DFT results

* CuO (P4₂/mmc): r2SCAN (s11 + s12) at T = 0 K 4.16 1/TPa, elastic compliance constant s13 at T = 0 K -1.29 1/TPa, elastic compliance constant s33 at T = 0 K 3.31 1/TPa
* Ga₂Al₂As₂O₉ (Pbam): r2SCAN mean force-constant self-term for Ga 366 N/m, mean force-constant self-term for Al 329 N/m, mean force-constant self-term for As 367 N/m, mean force-constant self-term for O 272 N/m
* Ba₂Sr₂As₂O (I4/mmm): r²SCAN+rVV10 and r²SCAN electron polaron coupling constant α 1.31, electron polaron binding energy E_p 32 meV, conduction-band polaron mass 0.32 m_0, Fröhlich coupling constant α for holes 1.60, hole polaron stabilization energy 39 meV, polaron effective mass m_p* (holes) 0.52 m_0
* YScAu4 (P4/mmm): r2SCAN ħω_p 4.4 eV, root mean square electron velocity on the Fermi surface 0.66 ×10⁶ m/s, ħω_ln 11 meV, root-mean-square phonon energy ħω_2 weighted by electron–phonon coupling 15 meV, λ⟨ω²⟩ 42 meV², phonon energy ħω where cumulative λ(ω) reaches λ/2 9.5 meV
* TmAgSi (P-62m): r²SCAN + SOC (remark: The undoped crystal's own electrons and holes change the coefficient by 10 μV/K or more up to 10²¹ per cm³ at 300 K, up to 10²¹ at 600 K and up to 10²¹ at 900 K, and the second set's often at heavier doping and lower temperature too. Those values, of which some even have their sign reversed, hang on the overlap, and on giving electrons and holes the same relaxation time. r2SCAN can close a real gap. In the DFT code and without spin-orbit coupling, HSE06 gives these bands no gap) intrinsic Seebeck coefficient at 300 K with DOS scattering -24 μV/K, intrinsic Seebeck coefficient at 600 K with DOS scattering -32 μV/K, intrinsic Seebeck coefficient at 900 K with DOS scattering -31 μV/K
* Y2TeSe2 (Immm), at 300 K: r²SCAN+rVV10 phonon thermal conductivity (κ_ph) 5.0 W m-1 K-1, isotopically pure κ_ph 5.0 W m-1 K-1, lattice thermal conductivity κ_L for 100 nm grains 3.3 W m-1 K-1, lattice thermal diffusivity α_L 3.9 mm²/s, isochoric heat capacity Cv 1.26 MJ/(m³ K), heat-capacity-weighted mean anharmonic linewidth relative to frequency (%) 2.5
* Ba₃ZrNb₂O₉ (P3̄m1): r2SCAN square root of the per-axis mean-square displacement (MSD) of Ba at 0 K 0.036 angstrom, square root of the per-axis mean-square displacement (MSD) of Zr at 0 K 0.031 angstrom, square root of the per-axis mean-square displacement (MSD) of Nb at 0 K 0.030 angstrom, square root of the per-axis mean-square displacement (MSD) of O at 0 K 0.058 angstrom
* Sr₃LaP₃ (P2₁3), at 600 K: r²SCAN+rVV10 third-order anharmonic force in classically sampled thermal configurations as a percent of the harmonic force 23, Γ_4ph as a percentage of Γ_total for heat-carrying phonons 13, percentage contribution of tunneling to thermal conductivity 28
* CsCd(NO₂)₃ (R3), electrons as charge carriers: HSE06 + SOC (remark: The electrons are so heavy that they may hop rather than move in bands, which the calculation assumes) Seebeck coefficient at 300 K and a carrier concentration of 1e+18 cm⁻³ -846 μV/K, Seebeck coefficient at 300 K and a carrier concentration of 1e+19 cm⁻³ -648 μV/K, Seebeck coefficient at 300 K and a carrier concentration of 1e+20 cm⁻³ -449 μV/K, Seebeck coefficient at 300 K and a carrier concentration of 1e+21 cm⁻³ -250 μV/K
* LiPrO2 (P21/c), at 300 K: r2SCAN 50% quantile of the κ_L-weighted phonon frequency distribution for a 100 nm grain size 66 cm-1, 90% quantile of the κ_L-weighted phonon frequency distribution for a 100 nm grain size 332 cm-1
* TmP₅ (P2₁/m): HSE06 intrinsic conductivity per unit relaxation time (σ/τ) at T = 600 K 0.0052 ×10¹⁸ per Ω m s, intrinsic conductivity per unit relaxation time (σ/τ) at T = 900 K 0.088 ×10¹⁸ per Ω m s
* Cu3Au-type VPt₃, at 300 K: r2SCAN median free path of the heat carriers 11 nm, median group velocity of heat-carrying phonons 1.9 km s⁻¹, median lifetime of heat-carrying phonons 6.8 ps